Simulation summary

crystal, space group, functional, bulk modulus [GPa]
As2 Ba1 Ni3, C2/m, r2SCAN meta-GGA, 74